Simulation summary

BN [F-43m], vanadium (V, which isn't a vacancy) on B's site, charge 0, spin 1, about Td symmetry, nucleus: B with 4 N at 1.56 to 1.57 Å, 4.42 Å from the atom with the most spin, mean of 12 alike by r2SCAN on HSE06 geometries (remark: in a test radical the isotropic part was over 25% off the all-electron value) → a<sub>iso</sub>(¹¹B) -0.01 MHz, A<sub>dip</sub>(¹¹B) (A∥ = A<sub>iso</sub> + 2A_dip) 0.27 MHz